Computed values

gas-phase abstraction pathway from SiH(CH3)3 + Br to Si(CH3)3 + HBr | ωB97X-D3(BJ) | S(products) − S(reactants) at 298 K and 1 bar: 29.4 J/(mol K) | change in zero-point energy on reaction: -8.2 kJ/mol
Ge(001)-(2×1):H surface, apart from the reacting sites, reaction SnH4(g) → SnH3* + H* (dissociative adsorption; SnH3 goes to the Sn atom and H to the Ge atom) at the two atoms of one dimer (bare Ge and bare Sn), 2.56 nm² cell | r2SCAN+rVV10 (remark: not checked against measurements) | adsorption energy prior to reaction, negative for binding: -0.55 eV | reaction energy for the lowest-energy site found, from separated reactants to product: -1.85 eV
bare, unpassivated (100) TiN, N atom (bonded to 2 C and Hf, and to Ti of the surface; N-C 1.47 Å, N-Hf 2.16 Å, N-surface Ti 2.29 Å) of intact adsorbed HfCp(NMe2)3, coverage 0.86 per nm² | RPBE ΔSCF on r2SCAN+rVV10 geometries (remark: not checked against measurements; the hole is probably overscreened in this small cell) | core-level N 1s binding-energy shift (relative to N bonded to 2 C and Hf in gaseous HfCp(NMe2)3, a mean over 3 such atoms, after adding the adsorbate-free surface's work function): -0.72 eV
freestanding HfO2 membrane with (001) faces and 6 cation layers, derived from the antipolar orthorhombic Pbca polymorph, indexed on a 10.0 × 5.2 × 5.0 Å cell, bare, doped with 1 Al for Hf and 1 interstitial H per 52 Å² cell, dopants in the outermost cation layer | r2SCAN+rVV10 (remark: not checked against measurements) | site-averaged aluminum effective coordination number: 4.9 | avg. bond length (Al): 1.861 angstrom | average Bader charge on the aluminum atoms: 2.50 e | smallest Al-to-H distance r_min: 2.54 angstrom | mean change of the bond vectors well away from the dopants: 0.01 angstrom